Calculated properties

| Compound | Space group | Method | Mixing energy relative to TiSi and HfSi in the Cmcm structure [meV atom⁻¹] |
|---|---|---|---|
| monoclinic HfTi2Si3 | #5 | RPA@r²SCAN | 17.35 |